First-principles data

## alpha-Al2O3, complex of an yttrium-for-aluminum substitution and a gallium-for-aluminum substitution, charge +1, spin 1/2, about C1 symmetry, nucleus: Al with 6 O at 1.83 to 1.95 Å, 1.93 Å from the atom with the most spin
HSE06 results
remark: the isotropic part lacks core polarization
principal ²⁷Al hyperfine coupling of smallest magnitude: -13.9 MHz
intermediate-magnitude principal component of A(²⁷Al): -17.5 MHz
²⁷Al principal hyperfine constant Aii (largest in magnitude): -17.6 MHz

## wurtzite AlN (P6_3mc, #186), cobalt-for-aluminum substitution, charge -2, spin 1, about C1 symmetry, nucleus: Al with 4 N at 1.81 to 1.92 Å, 3.15 Å from the atom with the most spin
HSE06 results
remark: the isotropic part lacks core polarization
principal ²⁷Al hyperfine coupling of smallest magnitude: 2.83 MHz
intermediate-magnitude principal component of A(²⁷Al): 3.02 MHz
²⁷Al principal hyperfine constant Aii (largest in magnitude): 4.86 MHz